AgHf2NZr (P2/m) by HSE06 => density of electronic states g(E) within roughly 0.4 eV on either side of the Fermi level 0.368 states/eV per atom
FeMoV6 (P4/mmm), neutral vanadium monovacancy (site 1 of 3), cell size N_atoms = 32 by HSE06 => density of electronic states g(E) within roughly 0.4 eV on either side of the Fermi level 0.714 states/eV per atom